Q: What does r²SCAN+rVV10 give for anatase-phase TiO₂ with 1 Pb substituted for Ti and 1 O atom removed in a cell of 16 formula units (lowest-energy configuration found, zero stress, space group Pm) (remark: not checked against measurements)?
A: The effective number of nearest neighbors around Pb is 4.1, the maximum displacement of lead atoms from their ideal sites is 0.98 Å and the maximum displacement of oxygen atoms from their ideal sites is 0.31 Å.